PBE+D3(BJ) gives Ba2LaNbO6 (No. 12) a bulk modulus K of 124 GPa.
MACE-MPA-0 (machine-learned potential) predicts that TiWCo4 (R-3m) has a bulk modulus K of 197 GPa.